| Compound | Symmetry | Case | Functional | Frequency below which phonons contribute 50% of κ_L in 100 nm grains [cm⁻¹] | Frequency below which phonons contribute 90% of κ_L in 100 nm grains [cm⁻¹] |
|---|---|---|---|---|---|
| Cu3As2O8 | P-1, no. 2 | evaluated at temperature T = 300 K | r2SCAN | 82 | 211 |
| zircon-type ScAsO4 | I4_1/amd, no. 141 | evaluated at temperature T = 300 K | r2SCAN | 128 | 290 |
| ScCsGeS3 | P2_1/m, no. 11 | evaluated at temperature T = 300 K | r2SCAN+rVV10 | 60 | 203 |
| AlCuGeS4 | I-4, no. 82 | evaluated at temperature T = 600 K | r2SCAN | 53 | 81 |
| CuSeO4·H2O | P-1 | at 300 K | r2SCAN | 60 | 185 |
| MnZnP2O7 | P2_1/c, no. 14 | evaluated at temperature T = 300 K | r2SCAN+U | 69 | 205 |
| Al8CoZn3O16 | P-4m2, no. 115 | evaluated at temperature T = 600 K | r2SCAN+U | 123 | 414 |
| CuGa3P2Se2 | P-4m2 | at 600 K | r2SCAN | 69 | 123 |